| compound | symmetry | functional | result |
|---|---|---|---|
| tetragonal Sr2Ni4Sb3As | P-4m2 | r²SCAN | field gradient Vzz (Sr) 0.63 ×10²¹ V/m²; field gradient's asymmetry (Sr) 0.95; quadrupole coupling size (Sr) 4.64 MHz; highest NQR line (Sr) 0.713 MHz; field gradient Vzz (As) -13.6 ×10²¹ V/m²; field gradient's asymmetry (As) 0.00 |
| monoclinic Pt3BBi | C2/m | r²SCAN | mean Bader basin volume (Pt) 18.5 Å³; mean Bader basin volume (B) 6.3 Å³; mean Bader basin volume (Bi) 20.0 Å³ |
| cubic ScCoIrAl | F-43m | HSE | calculated band gap 0.00 eV |
| tetragonal CePaN2Te | I4mm | r²SCAN | energy above hull 0.0 meV/atom; cohesive energy 6.38 eV/atom; density 8.48 g/cm³; formation energy with spin-orbit coupling -1.946 eV/atom |
| tetragonal YRh4Zn8 | I4/mmm | r²SCAN | absorption of a small sphere in water (400 to 700 nm) 21 μm²/μm³; absorption of a small sphere in water (700 to 1350 nm) 5.5 μm²/μm³ |
| rhombohedral CrWF6 | R-3 | r2SCAN+U | gap slope with pressure 12.4 meV/GPa; calculated gap slope with log volume -0.37 eV; calculated least direct gap slope with log volume -0.05 eV; log moment slope with log volume 0.00; hydrostatic bulk modulus 29.8 GPa |
| trigonal RbSrScCl6 | P-31c | r2SCAN+rVV10 | electron density of states mass 31 m_e; effective density of conduction states at 300 K 4.4e+21 per cm³; distance to the next conduction band 0.00 eV; hole mass 16 m_e; hole density of states mass 26 m_e; effective density of valence states at 300 K 3.4e+21 per cm³ |
| monoclinic InTeS | P21/c | r2SCAN+rVV10 shifted to the HSE06 gap | refractive index at long wavelengths 3.27; electronic permittivity 10.7; refractive index at 589 nm 4.51; birefringence at long wavelengths 0.458; birefringence at 589 nm 1.834; onset of direct absorption at 1 per μm 1.09 eV |
| Rh4AgZn5 | P4/mmm | r²SCAN | interband ε2 (3 eV) 10; interband ε2 (5 eV) 6.5 |
| tetragonal Ba5Rh2Au | I4/mcm | r²SCAN | reflectance (450 nm) 53 %; reflectance (550 nm) 51 %; reflectance (633 nm) 53 %; reflectance (650 nm) 53 % |
| FeMoO4F | C2/c | r2SCAN+U | gap slope with pressure 16.9 meV/GPa; calculated gap slope with log volume -0.43 eV; calculated least direct gap slope with log volume -0.99 eV; log moment slope with log volume 0.02; hydrostatic bulk modulus 25.3 GPa |
| monoclinic Na3La2PuS6 | C2/m | r2SCAN+rVV10 | electron density of states mass 13 m_e; effective density of conduction states at 300 K 1.2e+21 per cm³; distance to the next conduction band of its spin 0.01 eV; distance to the conduction bottom of the other spin 0.53 eV; hole density of states mass 11 m_e; effective density of valence states at 300 K 9e+20 per cm³ |
| monoclinic Ca2LaCu4Ga2 | C2/m | r²SCAN | mean Bader basin volume (Ca) 14.8 Å³; mean Bader basin volume (La) 24.9 Å³; mean Bader basin volume (Cu) 19.7 Å³; mean Bader basin volume (Ga) 23.7 Å³ |
| cubic V6PdGe | Pm-3 | r²SCAN | quadrupole coupling size (Pd) 25.7 MHz; highest NQR line (Pd) 7.70 MHz; field gradient Vzz (Ge) 0.75 ×10²¹ V/m²; field gradient's asymmetry (Ge) 0.00; quadrupole coupling size (Ge) 3.56 MHz; highest NQR line (Ge) 0.594 MHz |
| tetragonal MgFeSn4 | I4/mcm | r²SCAN | log moment slope with log volume 1.39; hydrostatic bulk modulus 56.0 GPa |
| C13H19NO3 | P21 | r2SCAN+rVV10 | electron density of states mass 2.5 m_e; effective density of conduction states at 300 K 1e+20 per cm³; distance to the next conduction band 0.53 eV; hole mass 11 m_e; hole density of states mass 10 m_e; effective density of valence states at 300 K 8.1e+20 per cm³ |